With PBEsol ΔSCF on r2SCAN+rVV10 geometries, we obtain for a C atom (bonded to H, N and 2 C; C-N 1.48 Å, C-C 1.53 to 1.54 Å) of intact adsorbed SiH3(NiPr2) on (-111)-oriented monoclinic ZrO2 after surface hydroxylation (4.5 × 10¹⁴ OH/cm² in bridging sites) (surface concentration Γ = 0.75 nm⁻²) (remark: not checked against measurements; a bond of the surface opens) a core-level C 1s binding-energy shift (relative to C bonded to H, N and 2 C in gaseous SiH3(NiPr2)) of -1.41 eV.
With r2SCAN ΔSCF, we obtain for the Al-H pair (Al_Si–H_i) in 4H-SiC (4H polytype, charge 0, on the Si site with 4 C at 1.88 to 1.89 Å, atom: C with 1 H at 1.10 Å and 3 Si at 1.88 to 1.89 Å, 1.1 Å from the defect) (remark: such values missed their lab check; it made C-H's shift too negative) a C 1s binding energy shift with respect to the corresponding site in the pristine bulk of 0.65 eV and a C 1s core-level binding energy shift relative to the average over C sites in the perfect crystal of 0.68 eV.
Calculations on a C atom (bonded to H, O and 2 C) of intact adsorbed AlMe2(OiPr) on pristine (010) facet of Pnma NiSi (smallest lattice constant b) (surface concentration Γ = 0.44 nm⁻²) with RPBE ΔSCF on r2SCAN+rVV10 geometries (remark: not checked against measurements; the thin slab distorts; the surface is metastable, as it has a lower form; at best metastable, as a reacted form is lower) yield a core-level C 1s binding-energy shift (relative to C bonded to H, O and 2 C in gaseous AlMe2(OiPr), after adding the adsorbate-free surface's work function) of -0.61 eV.
With HSE06 ΔSCF on r2SCAN+rVV10 geometries, we obtain for a C atom (in CH3; bonded to 3 H, and to Si of the surface) of reacted AlMe2Cl (split into CH3AlCl2 (with Cl from the slab, on Cl) and CH3 (on Si)) on chlorine-terminated (101) surface of α-cristobalite SiO2 with 4.9 Cl atoms/nm² (surface concentration Γ = 0.61 nm⁻²) (remark: not checked against measurements; other products may be lower) a chemical shift of the carbon 1s binding energy relative to carbon bound to 3 H and Al in vapour-phase dimethylaluminium chloride of -0.22 eV.